a collision-limit estimate on CCSD(T)//PBE0-D3(BJ) predicts that the gas-phase reaction Se(OSiMe3)2 → Se(OSiMe3) + OSiMe3 (remark: not checked against measurements) has a log10 of an upper bound on the high-pressure rate constant in s⁻¹ at 200 °C of -13.0, a log10 of an upper bound on the high-pressure rate constant in s⁻¹ at 300 °C of -7.2 and a log10 of an upper bound on the high-pressure rate constant in s⁻¹ at 400 °C of -3.1.

r²SCAN+rVV10 predicts that one He atom in regular-density glassy SiO2 (structure created by bond switching) (at rest in the lowest-energy site of one cell, centered 3.07 Å from the nearest atom of the pristine glass, shortest contact He–O 3.08 Å) (remark: the glass is a bond-switching model) has a net charge on the He atom by Bader partitioning of -0.01 e, a maximum host-atom displacement of 0.02 Å and a deformation energy of the glass of 0.00 eV.

DFT (r2SCAN) gives an In atom (bonded to 5 O; 3.89 Å from the defect) at an O vacancy (charge 0; the missing O was bonded to 1 In, 1 Ga and 1 Zn; nearest metals Ga at 1.5 Å, Zn at 1.7 Å, In at 2.1 Å, Ga at 2.8 Å and Ga at 3.3 Å) in low-density a-InGaZnO4 (ρ = 5.53 g/cm³) (remark: not checked against measurements; a learned potential made the glass; with the core hole its sign may differ) an In 1s binding energy shift in the initial-state approximation, relative to the In mean in the pristine film of -0.04 eV and an In 1s binding energy shift without final-state effects, relative to the same atom in the absence of the defect of 0.07 eV.

DD-r²SCAN gives vanadium (V, which isn't a vacancy) on Hf's site in monoclinic HfO2 in P21/c (net spin 0 μB at charge +1 and 1 μB at charge 0) (remark: such values missed their lab check) a full width at half maximum of the emission band at 0 K for electron capture at charge +1 of 0.55 eV.